Computed values

Compound & System & Theory & Remark & Cl-Mg distance of the target bond in the product [Å] \\
\hline
(110) surface of MgF$_{2}$ & ligand transfer F* + GaCl3 → Cl* + GaFCl2, which hands Cl to a top Mg atom (originally bonded to 5 F), surface unit cell of 1.58 nm² & r2SCAN+rVV10 & the ligand ends on another atom & 3.80 \\